DFT results

With CCSD(T)//ωB97X-D3(BJ), we obtain for the gas-phase dissociation IrOBr3 → IrOBr2 + Br (remark: not checked against measurements; some of this molecule's thresholds have a large triples correction) a bond dissociation energy at 0 K of 1.76 eV.
Calculations on the ligand transfer F* + Si(CH3)3(NMe2) → NMe2* + SiF(CH3)3, which hands NMe2 to a top Si atom (originally bonded to 3 O and 1 F) on α-cristobalite SiO2(101) at a surface fluorine density of 4.9 nm⁻² (1.63 nm² cell) with HSE06-D3(BJ)//r2SCAN+rVV10 (remark: r2SCAN+rVV10 missed its lab check on barriers) yield an activation barrier (from the adsorbed state) of 1.21 eV, a transition-state energy (relative to the separated reactants) of 0.71 eV, a reverse barrier (from the adsorbed products) of 1.60 eV and an overall barrier (largest rise from any state to a later one, desorption included) of 1.21 eV.